{"compound": "additional He atom in a-Ta2N", "system": "in one cell, at the highest saddle of the easiest endless path, with nearby atoms Ta 1.91, Ta 1.95, N 2.13, Ta 2.21 Å away", "method": "r²SCAN", "remark": "a learned potential made the glass", "atoms-in-molecules (AIM) net charge on the He atom [e]": -0.16, "approx. partial volume V_He [Å^3]": 5.7, "largest single-atom displacement in the host matrix (species: Ta) [Å]": 0.49}